{"compound": "orthorhombic rubidium copper bromide (RbCu2Br3)", "space_group": "Cmcm", "system": "neutral vacancy on the copper sublattice (V_Cu), supercell size: 24 atoms, reference: pure elements", "method": "SevenNet-l3i5 (machine-learned potential)", "formation energy [eV]": -0.27}
{"compound": "tetragonal intermetallic Ti3Cu2", "space_group": "I4/mmm", "system": "(110) slab, 6.5-Å-thick slab", "method": "HISS", "electronic density of states near the Fermi level (within about 0.2 eV) [states/eV per atom]": 0.723}
{"compound": "tetragonal intermetallic Sc4IrPd3", "space_group": "P4/mmm", "system": "neutral vacancy on the scandium sublattice (V_Sc) (next to 8 Pd and 6 Sc), supercell size: 32 atoms, reference: pure elements", "method": "DFT-r2SCAN", "remark": "doubtful", "formation energy [eV]": 2.40}
{"compound": "monoclinic cobalt aluminum chloride (CoAlCl6)", "space_group": "C2", "system": "2D slab, 1 ML", "method": "DFT-HSE06", "electron affinity [eV]": 4.92}
{"compound": "PtNiAl3", "space_group": "P3m1", "method": "DFT-PBEsol", "remark": "without LO-TO splitting", "ω_max(Γ) [cm^-1]": 386}
{"compound": "monoclinic Ge5Si", "space_group": "P2_1", "system": "(100) slab, 11.8 Å layer with hydrogen surface passivation", "method": "DFT-PBEsol", "electron affinity [eV]": 3.95}
{"compound": "Hf2SnSb3", "space_group": "P-4m2", "system": "neutral Sn vacancy, 24-atom cell, from the pure elements", "method": "LDA+SOC", "remark": "doubtful: it includes the strain energy of another functional's geometry", "formation energy [eV]": 0.52}
{"compound": "orthorhombic intermetallic Co3PdNi", "space_group": "Cmcm", "method": "SevenNet-0 (machine-learned potential)", "remark": "without LO-TO splitting", "ω_max(Γ) [cm^-1]": 257}
{"compound": "cubic calcium palladium sulfide (CaPd3S4)", "space_group": "Pm-3n", "system": "neutral vacancy on the palladium sublattice (V_Pd), 32-site supercell", "method": "B3PW91", "theoretical widest gap in the density of states around E_F [eV]": 0.406, "theoretical energy gap between occupied and unoccupied states [eV]": 0.406}
{"compound": "monoclinic hafnium platinum sulfide (HfPt3S8)", "space_group": "C2/m", "system": "2D slab, 1 ML", "method": "HISS", "ionization energy [eV]": 7.23}
{"compound": "monoclinic beryllium cadmium zinc selenide (Be3Cd2Zn2Se7)", "space_group": "Cm", "method": "DFT (LDA)", "theoretical widest gap in the density of states around E_F [eV]": 1.004, "theoretical energy gap between occupied and unoccupied states [eV]": 1.004}
{"compound": "orthorhombic Cd8STe7", "space_group": "Amm2", "system": "neutral sulfur antisite on the tellurium site (S_Te) (site 2 of 4), supercell size: 32 atoms, reference: pure elements", "method": "WC", "remark": "doubtful: it includes the strain energy of another functional's geometry", "formation energy [eV]": -0.20}